Task: estimate the r2SCAN+D3(BJ) result for orthorhombic InGaAl2As2Sb2 (Fmm2) (remark: doubtful: it includes the strain energy of another functional's geometry).
Answer: formation energy from the elements -0.3 eV atom⁻¹